crystal & symmetry & functional & electron DOS mass [m0] & m*$_{DOS}$,h [m0] & minimum energy separation to the next conduction band for states near the CBM [eV] & lightest principal electron mass [m0] & largest principal value of the conduction-band effective mass tensor [m0] & energy separation between the CBM and the opposite-spin conduction band edge [eV] & observed \\
\hline
Ga(OH)2F & P212121 & r²SCAN & 0.42 & 10.73 & 2.42 & 0.42 & 0.43 & 0.00 & - \\
9R-SiC & R3m & r²SCAN & 0.94 & 2.14 & 1.03 & 0.33 & 0.50 & 0.00 & SiC (phase not stated): electron mass 0.6 m_e \\